Crystal	Symmetry	Case	Method	Shortest Br-N distance [Å]	Shortest Br-Ta distance [Å]	Distance of Br from the nearest ideal N site [Å]	Length of Br's hop [Å]
TaN	P-6m2, hexagonal	interstitial bromine (Br_i) diffusion, at rest Br takes a site of N and pushes that atom out, at the highest saddle for diffusion along [001], Br next to 3 N and 6 Ta	r²SCAN	2.12	2.34	1.62	1.25